First-principles data

With HSE06 on r2SCAN+rVV10 geometries, we obtain for tetragonal (P42/nmc) ZrO2 with Y on 6.25% of the cation sites and compensating vacancies on 1.56% of the O sites (clamped to the polar phase's (001) plane at +2% biaxial strain, in its own lowest orientation, one quasi-random Zr30Y2O63 cell) (remark: not checked against measurements; the tetragonal cell is distorted, and is tetragonal only on average) a calculated band gap (counting any defect levels) of 5.59 eV. Calculations on [Ir(NH3)(H2O)5]³⁺(aq) (six-coordinate octahedral, total spin 0) with B3LYP-D4/C-PCM with no outer waters yield a O-H bond length of the most positive H of 0.976 Å, a zero-point energy of 448.5 kJ/mol and a coordination number of Ir of 6. Calculations on a 5-layer stack of WSe2 in AbA CaC AbA BcB CaC stacking (sites lettered from the bottom, anions in capitals) with DFT (LDA) (remark: not checked against measurements) yield a lattice constant (fixed at the lone layer's) of 3.252 Å, an electrostatic potential step (vacuum above minus below) of -131.4 mV and an out-of-plane 2D polarization (positive upward) of -1.163 pC/m. Calculations on the point defect N(i) in rutile germania with DFT-r2SCAN yield a distance from the N atom to its nearest neighbour, O (charge +1) of 1.22 Å, a distance from the N atom to its nearest neighbour, O (charge 0) of 1.30 Å and a distance from the N atom to its nearest neighbour, O (charge -1) of 1.39 Å. Calculations on an O atom (of a hydroxyl; neighbours Ga at 2.03 Å (which has 5 O), In at 2.08 Å (4 O); H at 0.981 Å; 0.98 Å from the defect) at interstitial H (charge +1; as a hydroxyl; nearest metals Ga at 2.4 Å, In at 2.7 Å, Ga at 2.8 Å, Zn at 2.9 Å and In at 3.5 Å) in a-InGaZnO4 at a low density of 5.53 g/cm³ with DFT-r2SCAN (remark: such values missed their lab check; a learned potential made the glass) yield a quadrupole coupling C_Q of ¹⁷O of 7.02 MHz and a field-gradient asymmetry η of 0.61. With r2SCAN+rVV10 with PBEsol's Born charges and ε∞, we obtain for Zr-substituted rutile TiO2 (6 Zr_Ti per 8-f.u. cell) (one quasi-random Cm cell relaxed to zero stress and then held at fixed strain, undistorted rutile axes a ≤ b, single domain at 0 K) (remark: this method missed its lab check; the cell is polar, so this may be a frozen ferroelectric's response; undoped rutile TiO2 comes out much too soft) a permittivity between fields of ±1 MV/cm (along b) of 47.0, a polarization induced by 1 MV/cm (along b, in the stiffer sense) of 4.01 μC/cm², an energy density stored at 1 MV/cm (along b, in the stiffer sense) of 1.98 J/cm³, a polarization induced by 1 MV/cm (along b, in the softer sense) of 4.14 μC/cm² and an energy density stored at 1 MV/cm (along b, in the softer sense) of 2.07 J/cm³. Calculations on HCl + Si(OH)(OSiH3)3 → H2O + SiCl(OSiH3)3 (in water) (undissociated solutes at 1 mol L⁻¹ in pure water, no explicit solvent molecules) with r2SCAN-D4/SMD//B3LYP-D4 (remark: checked against only a few measurements) yield a Gibbs energy of reaction at 25 °C of 9.9 kJ/mol. With transition-state theory on r2SCAN+rVV10, we obtain for the reaction HfCp(NMe2)3 → Hf(C5H5)(NMe2)2* + NMe2* (HfCp(NMe2)3 = (cyclopentadienyl)tris(dimethylamido)hafnium) at a full inhibitor layer of C6H6 (bound by C6H6 → C6H5* + ½ H2; 2.7 per nm²) on bare W(110) (1.48 nm² cell, gas at 10 Pa) (remark: not checked against measurements; from a constrained structure, not a true saddle; the inhibitors move aside, over an unknown barrier; with estimated vibrations) a log10 of the prefactor of the reaction from the adsorbed state in s⁻¹ (250 °C) of 8.2 and a log10 of the rate constant of the reaction from the adsorbed state in s⁻¹ (250 °C) of -20.7. Calculations on P42/nmc-phase Hf0.5Zr0.5O2 whose cation sites are 3.12% Sr and whose O sites are 1.56% vacant, the vacancies compensating the dopant (Zr16Hf15SrO63 SQS supercell, one configuration, matched to the polar phase's (001) plane at -1% biaxial strain, own lowest-energy orientation) with r2SCAN+rVV10 yield an effective coordination number of O of 3.3 and a mean bond length of O of 2.139 Å. Calculations on a surface O atom (bonded to Si, and to V of the adsorbate; 0.1 Å above the adsorbate-free surface's top heavy atom) beside the adsorbed product of the step O-H* + VOCl3 → O-VOCl2* + HCl on (101) surface of α-cristobalite SiO2 with a single-silanol density of 4.9 nm⁻² (adsorbate coverage of 0.61 per nm²) with HSE06 ΔSCF on r2SCAN+rVV10 geometries (remark: its lab check passed, but had no case like this; the product may have lower forms) yield a core-level O 1s binding energy (from the vacuum level of the adsorbate-free surface, calibrated to one measured line) of 537.94 eV and a core-level O 1s binding-energy shift (relative to the substrate's own line) of -0.01 eV. With rev-vdW-DF2 on r2SCAN+rVV10 geometries, we obtain for the reaction Si-O + NH3 → Si-NH2 + H-O of one molecule with one Si-O bond in non-crystalline SiOCN with 11 atom % H (represented by Si40O40N18C10H14) (attacked Si centre linked to 2 O and 2 N, at one 1.65 Å bond selected for a low-lying TS and product, leaving O shared by 2 Si at an angle of 134°) (remark: the same calculation in r2SCAN+rVV10 missed its lab check on reaction energies; the glass is a bond-switching model) a reaction energy (from the free gas and the empty glass, negative if favourable) of -0.90 eV. Calculations on Y+Nb co-substituted HfO2 with the tetragonal P42/nmc structure (cation-site fractions: 6.25% Y, 6.25% Nb) (Hf28Y2Nb2O64 SQS supercell, one configuration, matched to the polar phase's (001) plane at -2% biaxial strain, own lowest-energy orientation) with r2SCAN+rVV10 (remark: the tetragonal cell is distorted, and is tetragonal only on average) yield an effective coordination number of Y of 7.6, a mean bond length of Y of 2.294 Å, an effective coordination number of Hf of 6.5, a mean bond length of Hf of 2.117 Å, an effective coordination number of Nb of 4.4 and a mean bond length of Nb of 1.912 Å. Calculations on cyclo[CCCHCHCH] adsorbed on Si-terminated C49-TiSi2(021) (axes a < c < b) with rev-vdW-DF2 (remark: this method missed its lab check) yield a formation energy (against CH4(g) and H2(g)) of 5.46 eV. Calculations on a near-interface C dangling bond backed by three Si, Al2O3 on 4H-SiC(0001) (1.0 Å into the 4H-SiC from interface 2, the C face, (000-1), of 4H-SiC against Al2O3, total charge 0, reaction: among the atoms of C• + H2, a step that breaks C-H and Al-H and forms C-H, Al-H and Al-H) with HISS (remark: one path at one site in one model; a more direct path may be much lower; the dangling bond's spin starts on another atom; an end point may not be fully relaxed; more than one step, with one saddle converged; the same calculation in HSE06 missed its lab check) yield an energy of the transition state relative to the neutral dangling bond alone and H2 in the gas of 1.58 eV. Calculations on the band of the C-Si stretch of SiH2 bonded to C and Cl (mixed with the skeletal bend at C bonded to four Si; one mode per cell) at the reacting site after the step SiH2Cl2(g) → SiH2Cl* + Cl* (at the two atoms of one dimer (bare Si and bare C)) on otherwise H-covered Si(001)-2×1 (2.4 nm² cell) with r2SCAN+rVV10 (remark: not checked against measurements; this method's intensities are noisy on Si and Ge, and weak ones by twofold or more; the product may have lower forms) yield an infrared intensity (per cell, field normal to the surface) of 49 km/mol. Calculations on a Ti atom (in ClTi; bonded to Cl, and to 4 Mo of the surface) of the adsorbed product of the step TiCl2* → TiCl* + Cl* (earlier: TiCl4 dissociates at its bond to Cl, then the fragment gives Cl to the face) on bare Mo(110) surface (adsorbate coverage of 0.89 per nm²) with PBEsol ΔSCF on r2SCAN+rVV10 geometries (remark: its lab check passed, but had no case like this; its calibration, in a metal, may not carry over; the product may have lower forms; less sure for a transition metal in a compound) yield a core-level Ti 2p3/2 binding energy (from the Fermi level, calibrated to one measured line) of 453.87 eV. Calculations on an In atom (bonded to 6 O at 2.13 to 2.27 Å) in a-InGaZnO (In:Ga:Zn = 2:2:1) (non-defective cell, melt-quench realization 7) with HSE06 on r2SCAN geometries (remark: such values missed their lab check, which had only other elements; a learned potential made the glass) yield a quadrupole coupling C_Q of ¹¹⁵In of 175 MHz. With r2SCAN+rVV10//rev-vdW-DF2, we obtain for the reaction Hf(cyclo[CCHCHCHCH])* → Hf* + cyclo[CCHCHCHCH]* on Si-terminated HfSi(210) (axes b < c < a) (remark: the same calculation in rev-vdW-DF2 missed its lab check) an activation barrier from the adsorbed reactant of 3.00 eV. Calculations on the reaction O-H* + Hf(MeCp)2Me2 → O-Hf(MeCp)Me2* + MeCpH (Hf(MeCp)2Me2 = dimethylbis(methylcyclopentadienyl)hafnium) on β-Si3N4(0001) slab carrying 6.0 OH and 6.0 NH surface groups per nm² (A = 1.50 nm² per cell) with r2SCAN+rVV10 (remark: the slab has a lower form) yield a length of the new Hf-O bond in the product of 1.97 Å. With DFT-r2SCAN, we obtain for a Ga atom (bonded to 4 O; 3.97 Å from the defect) at an O vacancy (charge +2; the missing O was bonded to 4 Zn; nearest metals Zn at 2.2 Å, Zn at 2.6 Å, Zn at 3.0 Å, Ga at 3.1 Å and Zn at 3.2 Å) in amorphous ternary oxide containing gallium and zinc in a mole ratio of 1 to 2 (remark: not checked against measurements; a learned potential made the glass; without the cell's charged background, about 0.2 eV higher per unit of positive charge; with the core hole its sign may differ) an initial-state Ga 1s binding-energy shift (relative to its element's mean in the defect-free film) of -0.12 eV and an initial-state Ga 1s binding-energy shift (relative to the same atom without the defect) of 0.16 eV. With DFT-r2SCAN, we obtain for one C atom captured by the Al monovacancy in Ni2Al3 (P-3m1) (minimum-energy Al position, C coordination: 4 Ni + 1 Al) (remark: not checked against measurements) a binding energy of interstitial C to the vacancy (positive if they attract, without zero-point energy) of 1.61 eV and a binding energy of interstitial C to the vacancy (positive if they attract, with zero-point energy) of 1.67 eV. Calculations on a vacancy of S in free-standing monolayer MoS2 (2H) under 2% biaxial compression with rev-vdW-DF2 (remark: such values missed their lab check) yield a transition level above valence band (0/-1) of 1.64 eV, a transition level below conduction band (0/-1) of 0.17 eV and a transition level relative to the vacuum level (0/-1) of -4.43 eV. Calculations on the prereaction complex for the ligand exchange ReCl5(g) + Si2H6(g) → ReHCl4(g) + SiH3SiH2Cl(g) (on the triplet surface) with ωB97X-V yield a Re-Cl distance (bond that the reaction breaks) of 2.32 Å, a Re-Cl Mayer bond order (bond that the reaction breaks) of 0.99, a Si-H distance (bond that the reaction breaks) of 1.54 Å, a Si-H Mayer bond order (bond that the reaction breaks) of 0.61, a Re-H distance (bond that the reaction forms) of 1.96 Å and a Re-H Mayer bond order (bond that the reaction forms) of 0.29. With PBEsol on rescaled r2SCAN geometries, we obtain for a freestanding NW (wire axis ∥ [001], D = 0.62 nm) of platinum silicide (Pnma) (12 atoms/cell, cell formula Pt6Si6, 300 K, I ∥ wire axis) (remark: not checked against measurements; partly reconstructed from the ideal cut) a ballistic conductance (Fermi level shifted by -0.2 eV) of 1.41 G₀, a ballistic conductance (Fermi level shifted by -0.1 eV) of 0.876 G₀, a ballistic conductance (Fermi level shifted by +0.1 eV) of 0.910 G₀ and a ballistic conductance (Fermi level shifted by +0.2 eV) of 1.45 G₀.